Relaxed structures from a DFT study of these cases:
- a Si vacancy with added H near the interface of SiO2 on the polar faces of 4H-SiC
- a Si vacancy near the interface of SiO2 on the polar faces of 4H-SiC

They can include metastable forms and reference structures, such as a clean host or a free molecule. Learned potentials proposed many of the starting structures, and made any amorphous part.

A periodic cell (C91H9O63Si119, charge -1), relaxed in r2SCAN:
282
Lattice="11.0972 0 0 -0.4268 11.089 0 -0.8096 0.6209 25.9901" pbc="T T T"
C 4.062 4.619 0.494
C 4.935 1.613 0.618
C 3.172 7.619 0.634
C 7.951 1.036 0.724
C 1.877 2.372 0.746
C 0.965 5.291 0.717
C 6.152 6.853 0.699
C 8.267 9.022 0.691
C 2.31 10.55 0.746
C 10.842 0.103 0.756
C 10.001 3.044 0.775
C 7.025 3.881 0.776
C 9.176 6.058 0.807
C 0.175 8.28 0.795
C 5.299 9.803 0.771
Si 3.623 2.881 1.21
Si 2.749 5.841 1.156
Si 6.586 2.164 1.338
Si 5.731 5.12 1.29
Si 7.846 7.315 1.344
Si 4.873 8.076 1.331
Si 1.888 8.809 1.334
Si 7.025 10.314 1.258
Si 4.027 11.031 1.346
Si 1.45 0.651 1.367
Si 0.595 3.569 1.371
Si 8.728 4.309 1.384
Si -0.233 6.575 1.426
Si 9.973 9.491 1.367
Si 9.624 1.357 1.482
C 3.606 2.885 3.146
C 2.736 5.832 3.115
C 1.453 0.659 3.249
C 6.578 2.142 3.227
C 5.714 5.102 3.19
C 7.862 7.31 3.228
C 4.865 8.064 3.213
C 1.889 8.796 3.224
C 7.019 10.303 3.182
C 4.02 11.026 3.228
C 9.585 1.379 3.319
C 0.603 3.598 3.252
C 8.721 4.348 3.257
C -0.236 6.562 3.281
C 9.984 9.511 3.25
Si 3.168 1.169 3.845
Si 5.292 3.376 3.834
Si 2.325 4.114 3.809
Si 7.423 5.586 3.85
Si 4.432 6.331 3.817
Si 1.481 7.062 3.844
Si 6.577 8.562 3.831
Si 6.154 0.419 3.852
Si 0.193 1.886 3.912
Si 8.282 2.623 3.883
Si 10.43 4.834 3.886
Si 9.567 7.795 3.884
Si 3.59 9.298 3.857
Si 0.601 10.018 3.873
Si 8.71 10.742 3.89
C 6.146 0.407 5.745
C 3.158 1.165 5.75
C 5.289 3.371 5.735
C 2.32 4.115 5.724
C 7.42 5.587 5.741
C 4.429 6.334 5.72
C 1.47 7.065 5.741
C 6.569 8.556 5.73
C 0.177 1.89 5.788
C 8.275 2.622 5.764
C 10.421 4.841 5.766
C 9.563 7.798 5.767
C 3.582 9.296 5.751
C 0.596 10.022 5.768
C 8.702 10.746 5.772
Si 1.455 0.661 6.403
Si 9.556 1.386 6.385
Si 6.561 2.129 6.372
Si 3.587 2.884 6.382
Si 0.616 3.621 6.382
Si 8.706 4.352 6.372
Si 5.705 5.102 6.356
Si 2.737 5.834 6.378
Si -0.239 6.57 6.375
Si 7.843 7.318 6.364
Si 4.859 8.059 6.364
Si 1.88 8.791 6.386
Si 9.985 9.523 6.401
Si 6.992 10.269 6.391
Si 4.01 11.019 6.383
C 8.705 4.349 8.248
C 5.696 5.105 8.236
C 7.834 7.324 8.238
C 1.445 0.664 8.293
C 9.55 1.382 8.256
C 6.551 2.121 8.253
C 3.581 2.881 8.28
C 0.615 3.623 8.261
C 2.725 5.833 8.274
C -0.242 6.575 8.251
C 4.853 8.059 8.254
C 1.869 8.793 8.275
C 9.978 9.527 8.286
C 6.985 10.273 8.28
C 3.999 11.019 8.274
Si 6.964 3.854 8.837
Si 9.134 6.105 8.838
Si 7.844 0.912 8.913
Si 4.85 1.648 8.936
Si 1.878 2.395 8.932
Si 10.011 3.095 8.86
Si 4.001 4.604 8.919
Si 1.02 5.341 8.926
Si 6.132 6.826 8.885
Si 3.149 7.56 8.907
Si 0.161 8.294 8.917
Si 8.262 9.037 8.915
Si 5.272 9.784 8.908
Si 2.297 10.518 8.918
Si -0.699 11.255 8.922
C 10.021 3.076 10.72
C 6.952 3.848 10.683
C 9.128 6.107 10.686
C 7.841 0.922 10.817
C 1.871 2.402 10.836
C 4 4.609 10.824
C 1.011 5.34 10.842
C 6.123 6.829 10.773
C 3.137 7.565 10.798
C 0.145 8.29 10.81
C 8.248 9.033 10.813
C 5.26 9.791 10.797
C 2.286 10.521 10.804
C -0.711 11.256 10.817
C 4.842 1.651 10.86
Si 8.703 4.339 11.116
Si 1.429 0.667 11.425
Si 6.569 2.163 11.449
Si 5.735 5.094 11.39
Si -0.302 6.559 11.444
Si 7.836 7.279 11.403
Si 4.858 8.072 11.436
Si 1.853 8.797 11.432
Si 9.959 9.528 11.441
Si 6.958 10.264 11.442
Si 9.545 1.406 11.481
Si 3.564 2.9 11.506
Si 0.569 3.613 11.48
Si 2.731 5.849 11.471
Si 3.981 11.001 11.48
C 8.725 4.292 12.837
C 1.426 0.669 13.278
C 5.79 5.081 13.261
C 7.904 7.159 13.272
C 4.717 8.059 13.283
C 1.819 8.804 13.302
C 9.949 9.531 13.321
C 6.955 10.449 13.274
C 6.575 2.196 13.361
C 0.537 3.614 13.436
C 2.761 5.872 13.376
C -0.332 6.535 13.36
C 3.961 11.001 13.396
C 9.538 1.413 13.467
C 3.544 2.924 13.464
H 7.114 7.789 13.689
Si 7.617 5.38 13.807
Si 8.322 2.845 13.9
Si 10.163 4.773 13.881
Si 4.572 6.33 13.937
Si 1.388 7.079 13.93
Si 9.5 7.8 13.938
Si 0.559 10.04 13.915
Si 6.09 0.456 13.982
Si 3.113 1.153 13.968
Si 0.185 1.858 14.021
Si 5.308 3.424 13.962
Si 3.519 9.244 14.038
Si 8.649 10.718 14.01
Si 2.225 4.2 14.065
C 8.68 4.365 15.162
H 1.248 7.164 15.38
O 9.248 7.928 15.537
O 6.015 0.583 15.582
O 2.933 1.023 15.596
O 5.503 3.644 15.581
O 4.833 6.185 15.552
O 3.314 8.966 15.64
O 0.632 10.209 15.557
O 8.601 10.475 15.625
O 0.416 1.647 15.676
O 2.007 4.481 15.683
H 8.647 4.41 16.247
Si 1.523 0.53 16.252
Si 8.413 9.039 16.424
Si 5.223 4.934 16.527
O 6.883 8.671 16.687
Si 6.27 0.933 17.133
H 10.413 1.727 17.068
Si 2.44 5.149 17.114
O 2.5 6.758 17.085
Si 3.179 8.249 17.119
O 7.491 1.997 17.272
O 3.922 4.589 17.419
O 6.338 5.257 17.642
O 4.932 1.664 17.714
O 4.658 8.169 17.696
O 9.197 9.032 17.85
O 1.266 11.49 17.842
O 10.031 1.509 17.93
O 6.214 10.681 17.894
O 2.148 9.087 18.05
Si 5.957 9.058 18.219
O 1.553 4.585 18.346
Si 8.664 2.218 18.366
O 8.885 3.825 18.52
O 9.145 6.506 18.72
Si 8.638 8.034 19.006
Si 1.609 10.317 18.951
O 7.041 8.169 19.121
Si 4.635 2.277 19.185
Si 5.967 5.106 19.256
O 3.057 2.614 19.353
O 5.499 3.585 19.523
Si 8.822 5.122 19.487
Si 1.939 3.716 19.674
H 4.962 6.07 19.693
O 5.087 9.549 19.666
O 8.213 1.53 19.766
O 0.238 10.062 19.765
O 7.335 5.275 20.104
O 2.717 10.651 20.086
O 5.127 1.16 20.229
O 0.584 3.008 20.214
O 9.297 8.505 20.401
Si 4.325 10.676 20.454
O 9.864 4.884 20.698
O 2.464 4.696 20.889
Si -0.869 9.721 20.882
Si 8.726 1.182 21.251
Si -0.46 3.605 21.312
O 9.303 10.994 21.28
O 9.594 2.468 21.747
O 1.07 6.725 21.788
O 4.725 10.552 22.049
O 7.427 0.959 22.216
Si 1.676 5.27 22.184
O -0.127 9.113 22.203
O 0.46 4.22 22.525
Si 0.218 7.664 22.794
Si 5.667 11.482 22.977
O 9.973 6.826 23.214
O 2.566 5.508 23.519
O 5.167 1.484 23.728
O 8.824 4.465 24.091
O 1.153 7.87 24.111
O 4.167 3.681 24.22
O 9.744 2.029 24.325
O 5.103 5.982 24.317
O 3.943 8.178 24.277
O 6.68 8.242 24.283
O 2.381 10.106 24.328
O 8.72 10.361 24.335
O 6.177 10.663 24.278
O -0.005 11.254 24.328
O 2.613 1.586 24.361
Si 9.588 5.881 24.459
Si 3.709 5.154 24.602
Si 4.096 2.168 24.702
Si 5.326 7.508 24.819
Si 2.45 8.554 24.777
Si 7.313 9.673 24.821
Si 1.497 11.316 24.889
Si 9.626 11.623 24.881
Si 8.775 3.126 25.034
O 7.408 2.159 25.314
O -0.105 5.641 25.282
O 8.546 6.761 25.351
H 0.98 3.002 25.641
H 6.247 4.491 25.672
H -0.656 8.853 25.69
H 4.462 10.434 25.667

A periodic cell (C91H9O63Si119, net moment 1 μB), relaxed in r2SCAN:
282
Lattice="11.0972 0 0 -0.4268 11.089 0 -0.8096 0.6209 25.9901" pbc="T T T"
C 4.054 4.642 0.509
C 3.155 7.63 0.611
C 7.955 1.047 0.742
C 4.926 1.643 0.653
C 0.965 5.308 0.73
C 6.149 6.871 0.698
C 8.269 9.034 0.705
C 10.845 0.118 0.765
C 1.881 2.39 0.762
C 10.008 3.058 0.788
C 7.028 3.897 0.78
C 9.177 6.074 0.815
C 0.175 8.296 0.803
C 5.296 9.823 0.785
C 2.311 10.568 0.759
Si 3.621 2.906 1.239
Si 2.746 5.861 1.171
Si 5.733 5.138 1.296
Si 4.866 8.092 1.326
Si 1.888 8.825 1.341
Si 7.026 10.327 1.274
Si 1.454 0.669 1.381
Si 6.591 2.183 1.353
Si 0.6 3.586 1.386
Si 8.732 4.325 1.394
Si -0.232 6.593 1.438
Si 7.846 7.328 1.353
Si 9.977 9.506 1.38
Si 4.028 11.05 1.365
Si 9.627 1.372 1.499
C 2.748 5.854 3.128
C 6.593 2.162 3.241
C 3.618 2.909 3.167
C 5.727 5.122 3.198
C 7.872 7.328 3.238
C 4.873 8.081 3.215
C 1.902 8.814 3.232
C 7.031 10.321 3.196
C 4.032 11.046 3.245
C 1.466 0.678 3.261
C 9.599 1.398 3.335
C 0.616 3.62 3.265
C 8.733 4.367 3.267
C -0.225 6.581 3.292
C 9.997 9.53 3.262
Si 5.308 3.399 3.848
Si 2.339 4.136 3.824
Si 4.447 6.351 3.827
Si 6.588 8.58 3.84
Si 6.17 0.44 3.866
Si 3.183 1.189 3.859
Si 0.209 1.905 3.923
Si 8.297 2.645 3.897
Si 10.443 4.854 3.898
Si 7.437 5.605 3.862
Si 1.493 7.081 3.856
Si 9.579 7.814 3.894
Si 3.605 9.316 3.867
Si 0.616 10.036 3.882
Si 8.724 10.761 3.903
C 2.344 4.136 5.736
C 4.457 6.355 5.733
C 6.592 8.577 5.744
C 6.173 0.431 5.761
C 3.186 1.186 5.762
C 0.203 1.909 5.796
C 8.3 2.648 5.781
C 5.315 3.397 5.751
C 10.444 4.861 5.779
C 7.445 5.61 5.757
C 1.492 7.084 5.754
C 9.585 7.819 5.78
C 3.61 9.315 5.764
C 0.621 10.041 5.777
C 8.726 10.768 5.785
Si 1.484 0.681 6.407
Si 9.583 1.41 6.393
Si 6.588 2.155 6.386
Si 3.616 2.906 6.392
Si 0.642 3.639 6.387
Si 8.731 4.379 6.392
Si 5.734 5.127 6.375
Si 2.766 5.854 6.385
Si -0.218 6.589 6.387
Si 7.867 7.34 6.379
Si 4.888 8.077 6.38
Si 1.908 8.811 6.392
Si 10.011 9.545 6.408
Si 7.019 10.291 6.404
Si 4.039 11.04 6.394
C 1.485 0.685 8.297
C 9.586 1.411 8.264
C 6.587 2.151 8.269
C 3.622 2.903 8.293
C 0.65 3.639 8.264
C 8.738 4.382 8.277
C 5.739 5.134 8.264
C 2.768 5.853 8.28
C -0.213 6.594 8.269
C 7.868 7.351 8.26
C 4.894 8.077 8.278
C 1.91 8.813 8.28
C 10.013 9.551 8.296
C 7.021 10.298 8.299
C 4.039 11.04 8.289
Si 7.882 0.944 8.917
Si 4.891 1.669 8.949
Si 1.92 2.416 8.931
Si 10.046 3.126 8.87
Si 7.001 3.879 8.864
Si 4.047 4.626 8.93
Si 1.065 5.356 8.913
Si 9.159 6.141 8.877
Si 6.178 6.854 8.924
Si 3.188 7.579 8.916
Si 0.204 8.317 8.911
Si 8.299 9.059 8.927
Si 5.31 9.802 8.925
Si 2.338 10.538 8.921
Si -0.658 11.284 8.917
C 10.062 3.115 10.735
C 7 3.873 10.72
C 7.89 0.962 10.819
C 1.926 2.422 10.837
C 4.065 4.627 10.838
C 1.075 5.344 10.812
C 9.154 6.16 10.751
C 6.181 6.863 10.838
C 3.187 7.579 10.809
C 0.202 8.308 10.798
C 8.299 9.071 10.833
C 5.308 9.803 10.821
C 2.336 10.539 10.809
C -0.657 11.291 10.809
C 4.895 1.669 10.881
Si 8.743 4.377 11.148
Si 1.486 0.69 11.419
Si 5.795 5.119 11.433
Si -0.222 6.562 11.397
Si 1.903 8.814 11.425
Si 10.027 9.559 11.409
Si 7.014 10.313 11.418
Si 9.598 1.438 11.471
Si 6.617 2.187 11.479
Si 3.62 2.921 11.513
Si 0.625 3.631 11.466
Si 2.786 5.854 11.458
Si 7.868 7.366 11.521
Si 4.88 8.084 11.464
Si 4.03 11.016 11.489
C 8.772 4.335 12.874
C 7.058 10.543 13.233
C 1.495 0.69 13.276
C 5.861 5.111 13.32
C -0.165 6.48 13.278
C 4.81 8.065 13.347
C 1.875 8.81 13.301
C 10.045 9.554 13.274
C 6.628 2.209 13.428
C 0.602 3.62 13.418
C 2.834 5.851 13.36
C 4.018 10.998 13.411
C 9.614 1.442 13.461
C 3.608 2.94 13.476
C 8.07 7.229 13.549
H 5.781 8.405 13.725
Si 8.39 2.859 13.923
Si 10.248 4.771 13.876
Si 7.692 5.398 13.908
Si 4.584 6.329 13.94
Si 1.501 7.063 13.895
Si 9.816 7.772 13.852
Si 0.635 10.064 13.901
Si 8.734 10.752 13.937
Si 6.15 0.455 13.994
Si 3.179 1.169 13.968
Si 0.25 1.88 14.007
Si 5.362 3.449 14.001
Si 3.538 9.236 14.039
Si 2.274 4.205 14.055
O 7.463 8.119 14.634
C 8.786 4.346 15.205
H 1.329 7.132 15.336
O 9.864 7.922 15.488
O 0.689 10.247 15.547
O 8.613 10.349 15.54
O 2.978 1.065 15.6
O 5.503 3.663 15.637
O 4.795 6.212 15.579
O 5.623 11.434 15.609
O 0.442 1.684 15.672
O 2.006 4.502 15.671
O 3.328 8.959 15.666
Si 8.504 8.745 15.824
Si 1.557 0.581 16.229
H 8.782 4.368 16.291
Si 5.178 4.963 16.552
H 10.394 1.726 17.132
Si 2.384 5.156 17.117
O 2.396 6.775 17.127
Si 3.07 8.258 17.123
Si 6.202 0.665 17.171
O 7.421 1.713 17.321
O 3.871 4.62 17.439
O 8.208 8.542 17.359
O 6.263 5.329 17.693
O 1.686 0.469 17.828
O 4.857 1.374 17.755
O 4.532 8.139 17.798
O 6.05 10.338 17.926
O 9.984 1.459 17.966
O 2.121 9.154 18.086
O 1.493 4.576 18.34
Si 8.572 2.088 18.392
O 8.692 3.707 18.53
O 8.88 6.387 18.706
Si 5.524 9.015 18.713
Si 8.235 7.868 18.82
Si 1.496 10.381 18.941
Si 4.553 2.176 19.134
O 6.673 7.996 19.233
O 2.999 2.592 19.269
O 5.505 3.437 19.342
Si 5.864 5.006 19.277
Si 8.667 4.996 19.511
O 0.065 10.101 19.609
Si 1.886 3.686 19.654
O 8.114 1.404 19.785
H 4.801 5.861 19.791
O 9.064 8.671 19.926
O 4.749 9.523 20.018
O 0.535 2.966 20.189
O 7.201 5.151 20.182
O 2.473 10.727 20.205
O 4.976 1.157 20.309
O 9.783 4.806 20.655
Si 10.051 9.678 20.692
Si 4.026 10.776 20.706
O 2.438 4.618 20.892
Si 8.643 1.119 21.278
Si -0.512 3.548 21.296
O 9.185 10.909 21.286
O 9.541 2.403 21.718
O 1.034 6.654 21.737
O -0.323 8.933 21.936
O 7.336 0.923 22.23
Si 1.643 5.215 22.181
O 4.497 10.676 22.253
O 0.409 4.174 22.498
Si 0.166 7.616 22.707
Si 5.608 11.527 23.089
O 9.95 6.778 23.193
O 2.51 5.508 23.519
O 5.214 1.581 23.849
O 1.121 7.965 23.98
O 8.825 4.463 24.106
O 4.103 3.709 24.23
O 9.764 2.041 24.323
O 5.068 5.998 24.312
O 3.92 8.184 24.261
O 6.667 8.254 24.28
O 2.387 10.132 24.337
O 8.698 10.385 24.336
O 6.146 10.657 24.327
O -0.007 11.238 24.334
O 2.611 1.597 24.373
Si 9.582 5.88 24.476
Si 3.668 5.184 24.613
Si 2.42 8.569 24.743
Si 4.065 2.215 24.761
Si 5.308 7.522 24.819
Si 7.308 9.676 24.843
Si 1.492 11.33 24.907
Si 9.627 11.632 24.891
Si 8.793 3.127 25.052
O 7.442 2.144 25.332
O -0.096 5.685 25.286
O 8.541 6.771 25.355
H 0.991 3.025 25.657
H 6.251 4.506 25.675
H -0.654 8.87 25.698
H 4.453 10.459 25.683

A periodic cell (C91H9O63Si119, net moment 1 μB), relaxed in r2SCAN:
282
Lattice="11.0972 0 0 -0.4268 11.089 0 -0.8096 0.6209 25.9901" pbc="T T T"
C 4.057 4.645 0.508
C 3.158 7.633 0.612
C 7.957 1.05 0.741
C 4.929 1.645 0.653
C 0.967 5.311 0.729
C 6.152 6.874 0.698
C 8.272 9.037 0.705
C 10.847 0.121 0.765
C 1.883 2.393 0.761
C 10.009 3.061 0.788
C 7.03 3.9 0.78
C 9.179 6.077 0.815
C 0.178 8.299 0.803
C 5.298 9.826 0.784
C 2.314 10.571 0.759
Si 3.623 2.909 1.238
Si 2.749 5.863 1.17
Si 5.735 5.141 1.295
Si 4.869 8.095 1.326
Si 1.891 8.828 1.34
Si 7.029 10.331 1.273
Si 1.456 0.672 1.38
Si 6.593 2.186 1.352
Si 0.602 3.589 1.385
Si 8.734 4.328 1.393
Si -0.229 6.596 1.437
Si 7.848 7.331 1.353
Si 9.979 9.509 1.379
Si 4.03 11.053 1.365
Si 9.63 1.375 1.499
C 2.75 5.857 3.127
C 6.595 2.165 3.241
C 3.62 2.912 3.165
C 5.729 5.125 3.197
C 7.874 7.331 3.237
C 4.876 8.084 3.214
C 1.904 8.817 3.232
C 7.033 10.324 3.195
C 4.034 11.049 3.244
C 1.468 0.681 3.26
C 9.601 1.401 3.334
C 0.618 3.623 3.264
C 8.735 4.37 3.267
C -0.223 6.585 3.291
C 9.999 9.533 3.261
Si 5.31 3.402 3.847
Si 2.341 4.139 3.823
Si 4.449 6.354 3.825
Si 6.591 8.584 3.839
Si 6.172 0.443 3.865
Si 3.185 1.192 3.858
Si 0.211 1.909 3.922
Si 8.299 2.648 3.897
Si 10.445 4.858 3.897
Si 7.439 5.608 3.862
Si 1.495 7.085 3.855
Si 9.581 7.817 3.894
Si 3.607 9.319 3.866
Si 0.618 10.039 3.881
Si 8.726 10.764 3.902
C 5.317 3.401 5.75
C 2.346 4.14 5.735
C 4.459 6.358 5.731
C 6.594 8.581 5.743
C 6.175 0.435 5.76
C 3.187 1.19 5.761
C 0.205 1.913 5.795
C 8.302 2.652 5.78
C 10.446 4.865 5.778
C 7.447 5.613 5.756
C 1.493 7.087 5.754
C 9.587 7.823 5.779
C 3.612 9.319 5.762
C 0.623 10.045 5.776
C 8.728 10.772 5.784
Si 1.485 0.685 6.406
Si 9.585 1.414 6.392
Si 6.59 2.159 6.385
Si 3.617 2.91 6.391
Si 0.644 3.643 6.386
Si 8.733 4.383 6.392
Si 5.735 5.131 6.374
Si 2.767 5.858 6.383
Si -0.217 6.593 6.387
Si 7.869 7.344 6.378
Si 4.89 8.081 6.378
Si 1.91 8.815 6.39
Si 10.012 9.548 6.408
Si 7.021 10.295 6.404
Si 4.04 11.044 6.392
C 1.486 0.689 8.296
C 9.587 1.415 8.263
C 6.588 2.155 8.268
C 3.623 2.907 8.291
C 0.652 3.643 8.264
C 8.74 4.387 8.277
C 5.74 5.138 8.263
C 2.769 5.856 8.277
C -0.212 6.598 8.27
C 7.869 7.355 8.259
C 4.895 8.081 8.275
C 1.911 8.818 8.277
C 10.014 9.554 8.296
C 7.023 10.303 8.297
C 4.04 11.044 8.287
Si 7.883 0.949 8.918
Si 4.893 1.674 8.947
Si 1.921 2.419 8.931
Si 10.048 3.128 8.868
Si 7.003 3.883 8.863
Si 4.049 4.63 8.929
Si 1.066 5.359 8.913
Si 9.16 6.146 8.879
Si 6.18 6.857 8.921
Si 3.189 7.583 8.909
Si 0.206 8.321 8.911
Si 8.3 9.064 8.929
Si 5.311 9.808 8.921
Si 2.338 10.542 8.919
Si -0.657 11.287 8.916
C 10.064 3.117 10.733
C 7.001 3.88 10.718
C 7.889 0.966 10.818
C 1.928 2.425 10.837
C 4.067 4.631 10.838
C 1.077 5.347 10.813
C 9.154 6.165 10.755
C 6.183 6.865 10.835
C 3.184 7.582 10.801
C 0.203 8.312 10.799
C 8.295 9.079 10.835
C 5.309 9.812 10.815
C 2.336 10.544 10.807
C -0.656 11.294 10.808
C 4.896 1.674 10.879
Si 8.746 4.38 11.147
Si 1.485 0.693 11.419
Si 5.796 5.123 11.432
Si -0.22 6.566 11.398
Si 4.888 8.091 11.446
Si 1.905 8.819 11.425
Si 10.025 9.561 11.409
Si 7.013 10.333 11.421
Si 9.597 1.439 11.469
Si 6.619 2.194 11.475
Si 3.621 2.924 11.512
Si 0.626 3.633 11.465
Si 2.788 5.858 11.458
Si 7.863 7.372 11.528
Si 4.029 11.02 11.487
C 8.78 4.326 12.871
C 1.493 0.692 13.276
C 5.87 5.11 13.32
C -0.163 6.483 13.279
C 4.704 8.029 13.3
C 1.877 8.817 13.303
C 10.039 9.554 13.273
C 7.008 10.43 13.261
C 6.631 2.216 13.421
C 0.602 3.617 13.418
C 2.837 5.853 13.361
C 4.023 11.011 13.409
C 9.605 1.429 13.463
C 3.61 2.943 13.476
C 8.065 7.211 13.569
H 6.731 9.438 13.634
Si 8.393 2.854 13.919
Si 10.251 4.769 13.875
Si 7.702 5.385 13.904
Si 1.506 7.068 13.896
Si 9.812 7.772 13.856
Si 0.628 10.068 13.901
Si 8.707 10.743 13.928
Si 6.164 0.474 13.976
Si 3.177 1.174 13.968
Si 0.242 1.876 14.007
Si 5.368 3.448 13.999
Si 4.606 6.321 13.952
Si 2.275 4.203 14.055
Si 3.548 9.259 14.054
O 7.42 7.994 14.72
C 8.79 4.34 15.202
H 1.333 7.138 15.337
O 9.862 7.919 15.49
O 0.684 10.248 15.548
O 8.572 10.308 15.522
O 2.974 1.066 15.6
O 5.509 3.662 15.637
O 4.798 6.209 15.587
O 5.631 11.452 15.594
O 0.438 1.683 15.673
O 2.007 4.5 15.671
O 3.335 8.97 15.675
Si 8.484 8.707 15.839
Si 1.553 0.581 16.231
H 8.785 4.362 16.289
Si 5.182 4.958 16.557
H 10.393 1.726 17.129
Si 2.386 5.154 17.117
O 2.399 6.773 17.123
Si 3.072 8.257 17.126
Si 6.203 0.664 17.16
O 7.422 1.711 17.323
O 3.873 4.615 17.44
O 8.237 8.552 17.389
O 6.266 5.323 17.699
O 1.684 0.465 17.828
O 4.858 1.369 17.751
O 4.533 8.13 17.802
O 6.048 10.33 17.906
O 9.984 1.454 17.963
O 2.121 9.15 18.088
O 1.493 4.577 18.339
Si 8.573 2.082 18.393
O 8.693 3.7 18.537
O 8.878 6.38 18.715
Si 5.527 9.014 18.709
Si 8.24 7.862 18.841
Si 1.492 10.376 18.942
Si 4.551 2.171 19.129
O 6.674 7.997 19.236
O 2.998 2.589 19.263
O 5.504 3.432 19.342
Si 5.864 5 19.282
Si 8.666 4.988 19.519
O 0.06 10.09 19.606
Si 1.886 3.683 19.652
O 8.118 1.393 19.785
H 4.801 5.856 19.795
O 9.063 8.651 19.961
O 4.752 9.528 20.011
O 0.535 2.964 20.187
O 7.2 5.143 20.189
O 2.469 10.721 20.207
O 4.97 1.155 20.308
O 9.783 4.801 20.663
Si 10.056 9.672 20.702
Si 4.023 10.774 20.705
O 2.439 4.614 20.89
Si 8.646 1.113 21.279
Si -0.51 3.543 21.298
O 9.191 10.906 21.292
O 9.542 2.397 21.718
O 1.037 6.65 21.738
O -0.305 8.938 21.945
O 7.336 0.918 22.229
Si 1.646 5.211 22.181
O 4.498 10.672 22.251
O 0.413 4.168 22.499
Si 0.174 7.614 22.71
Si 5.608 11.524 23.087
O 9.954 6.781 23.193
O 2.515 5.503 23.517
O 5.214 1.578 23.846
O 1.129 7.958 23.984
O 8.826 4.466 24.105
O 4.113 3.711 24.231
O 9.765 2.044 24.324
O 5.07 6.001 24.311
O 3.924 8.189 24.261
O 6.672 8.255 24.28
O 2.386 10.134 24.336
O 8.7 10.389 24.336
O 6.147 10.657 24.327
O -0.006 11.242 24.334
O 2.613 1.6 24.373
Si 9.584 5.882 24.476
Si 3.672 5.185 24.612
Si 2.425 8.571 24.744
Si 4.069 2.216 24.761
Si 5.311 7.525 24.818
Si 7.311 9.678 24.843
Si 1.494 11.333 24.907
Si 9.628 11.636 24.891
Si 8.794 3.13 25.052
O 7.443 2.148 25.332
O -0.094 5.686 25.286
O 8.544 6.774 25.355
H 0.992 3.027 25.656
H 6.253 4.508 25.675
H -0.653 8.872 25.697
H 4.455 10.462 25.682
